First-principles data

| compound | case | functional | remark | log10 γ (reaction probability per gas-phase collision with the surface, no blocking by the layer, 300 °C) |
|---|---|---|---|---|
| reaction Mo(C6H6)2* → Mo(cyclo[CCHCHCHCHCH])(C6H6)* + H* on Mo(110) precovered with 4.6 H per nm² | in-plane cell area 1.75 nm² | harmonic transition-state theory on RPBE//rev-vdW-DF2 | any barrier to entering the layer is left out; may be too fast, as any rise to the separated fragments isn't counted | -8.0 |
| dissociation step N$_{2}$H$_{4}$(ad) → 2 NH$_{2}$(ad) on Ru(0001) initially covered with 2.5 × 10¹⁴ acac per cm² | 1.59 nm² cell, acac: acetylacetonate | harmonic transition-state theory on r²SCAN+rVV10//rev-vdW-DF2 | the same calculation in rev-vdW-DF2 missed its lab check on clean surfaces' barriers; any barrier to entering the layer is left out | 0.0 |
| dissociation of adsorbed N$_{2}$H$_{4}$ into 2 adsorbed NH$_{2}$ on Rh(111) with 4.0 preadsorbed NH per nm² | in-plane cell area 1.01 nm² | harmonic transition-state theory on RPBE//rev-vdW-DF2 | any barrier to entering the layer is left out | -6.1 |